Calculated properties

Crystal & Symmetry & Case & Method & V/N [Å^3/atom] \\
\hline
MgHg$_{2}$Hf$_{3}$Ti$_{3}$Ag$_{3}$ & Cmm2, No. 35 & - & DFT-PBEsol & 18.6 \\
AgAu$_{2}$PdIn$_{2}$ & P3m1, No. 156 & - & MACE-MPA-0 (machine-learned potential) & 18.7 \\
Sc2S & P63mc & at 1 GPa & MACE-MPA-0 (machine-learned potential) & 20.5 \\
V3Co & Pm-3n & +3% uniaxial strain along [110] & PET-OMat-S (machine-learned potential) & 12.7 \\
WNi$_{8}$ & I4/mmm, No. 139 & - & DFT-HSE06 & 10.9 \\
CrAs$_{2}$Se$_{6}$ & R3, No. 146 & - & rev-vdW-DF2 & 25.8 \\
CsO$_{2}$Cl & Cmcm, No. 63 & (100) in-plane biaxial strain of +1.5% & PET-OMat-S (machine-learned potential) & 25.3 \\
W$_{3}$Si$_{2}$ & P4/mbm, No. 127 & (001) in-plane biaxial strain of -1% & PET-OMat-S (machine-learned potential) & 14.5 \\